Within r2SCAN meta-GGA, an In atom (with a share of the trapped electrons; neighbours O at 2.07, 2.15, 2.19 and 2.30 Å; nearest metal In at 2.96 Å; 1.95 Å from the defect) at an O vacancy (charge 0; the missing O was bonded to 3 In; nearest metals In at 1.9 Å, In at 2.0 Å, In at 3.0 Å, Zn at 3.3 Å and In at 3.6 Å) in amorphous InGaZnO4 of low density (4.75 g/cm³) (remark: a learned potential made the glass) is found to have a change in atomic-sphere s occupancy Δns (same atom, with the defect minus without) of 0.08.